Simulation summary

Crystal	Functional	Remark	Result
AgGaSe2(101) covered by Ta(110)	r2SCAN+rVV10 with HSE06 band edges	this method failed a lab check: a barrier's change between two metals on one substrate	electron barrier 0.462 eV; hole barrier 0.926 eV
PdS2(001) covered by LaSe(100)	r2SCAN+rVV10 with HSE06 band edges	this method failed a lab check: a barrier's change between two metals on one substrate	electron barrier 0.256 eV; hole barrier 0.650 eV
NdRhO3(001) covered by Ta(110)	r2SCAN+rVV10 with HSE06 band edges	this method failed a lab check: a barrier's change between two metals on one substrate; 4f levels left out	electron barrier 1.24 eV; hole barrier 1.03 eV
cubic C(100) covered by HfC(100)	r2SCAN+rVV10 with HSE06 band edges	this method failed a lab check: a barrier's change between two metals on one substrate	electron barrier 4.16 eV; hole barrier 1.14 eV
KNbO3(010) covered by TiN(100)	r2SCAN+rVV10 with HSE06 band edges	this method failed a lab check: a barrier's change between two metals on one substrate	electron barrier -0.231 eV; hole barrier 3.52 eV
TiN(001)/In2O3(11−20) (corundum structure)	r2SCAN+rVV10 with HSE06 band edges	-	electron barrier -0.679 eV
ML phosphorene on a MoSi2(110) electrode	r2SCAN+rVV10 with HSE06 band edges	this method failed a lab check: a barrier's change between two contacts, against spectra	electron barrier 0.524 eV; hole barrier 0.994 eV
Mg4Ta2O9(0001) covered by CrO2(101)	r2SCAN+rVV10 with HSE06 band edges	this method failed a lab check: a barrier's change between two metals on one substrate	electron barrier 4.99 eV; hole barrier 0.898 eV